Computed values

Compound  Space group  System  Theory  Remark  Result
(0 1 0) ordered Cd0.75Zn0.25Se0.5Te0.5 surface  Cm  8.9 Å film  DFT-PBE  -  avg. NN distance rNN 2.605 Å; geometric slab thickness excluding atomic radii 7.572 Å; minimum interatomic distance 2.429 Å
Sc2In2AlN5  Imm2  neutral N vacancy (site 1 of 5), 30-atom cell, from the pure elements  DFT-PBE  doubtful: it includes the strain energy of another functional's geometry  defect formation energy 1.67 eV